DFT results

We ran PBE+D3(BJ) on 1T-TiTe2 (P-3m1, #164) and found that its DOS within ~0.2 eV of E_F is 0.474 states/eV per atom, its Fermi-surface average of v_F is 4.586 10⁵ m/s, its free-carrier plasma energy averaged over all directions is 3.483 eV, its ħω_p,ab is 3.945 eV, its Drude ħω_p (c-axis component) is 2.296 eV and its directionally averaged resistivity–mean free path product is 20.49 10⁻¹⁶ Ω m².
We ran DFT (LDA) on a two-dimensional (2D) nanosheet of TaWSTe3 and found that its DOS within ~0.2 eV of E_F is 0.450 states/eV per atom.
When TiWSi2 (Pmc2_1, #26) is calculated with rSCAN, the DOS within ~0.2 eV of E_F is 0.662 states/eV per atom.
We ran DFT-PBEsol on PbSr2GeO6 (P4/mmm, #123) (remark: doubtful) and found that its DOS within ~0.2 eV of E_F is 0.068 states/eV per atom.